Simulation summary

Q: What does HSE06 give for PdCu₂Al₃ (P4/mmm, tetragonal) (remark: doubtful: it includes the strain energy of another functional's geometry)?
A: The formation enthalpy is -0.49 eV atom⁻¹.

Q: What does r²SCAN give for TaMo2 (Fd-3m) (on the lattice of TaV2)?
A: The B0 is 396 GPa.

Task: estimate the SevenNet-l3i5 (machine-learned potential) result for SrSnSb2O8 (C2/m) (remark: without LO-TO splitting).
Answer: ω_max(Γ) 778 1/cm

Q: What does HSE06 give for U2AsN2 (P-3m1)?
A: The formation enthalpy is -1.62 eV atom⁻¹.